Computed values

Calculations on MnTiO₄ in Cmmm with r2SCAN+U yield an atomic volume of 9.9 Å^3/atom.
Calculations on Rb₂O₂ (dirubidium peroxide) in Immm with an optimally tuned hybrid (PBE-based, with a spin-orbit correction) yield a calculated optimally tuned hybrid-functional separation between the lowest direct gap and the fundamental gap of 0.08 eV.
With r2SCAN+U, we obtain for Ni₁₃MnO₁₄ in P1̄ a shear modulus G of 104 GPa and a Young modulus of 268 GPa.
With r²SCAN, we obtain for Ba₃Ti₂O₇ in I4/mmm a formation energy per atom of -3.34 eV/atom.
With PBEsol, we obtain for LiRh₅In₄ in C2/m a shear modulus G of 71 GPa and a Young modulus of 185 GPa.
Calculations on LiGdHg₁₀Se₄S₈ in P1 with r2SCAN+rVV10 yield a bulk modulus K of 36 GPa.
With r²SCAN, we obtain for the (001) surface of LiCuNi8Co8Ga6O32 in P-4m2 (slab: large) a ΔE_OH* (r2SCAN) of 0.49 eV.
Calculations on Ta2PtS6 in Cc with r2SCAN+rVV10 yield a calculated VBM–CBM gap of 0.00 eV.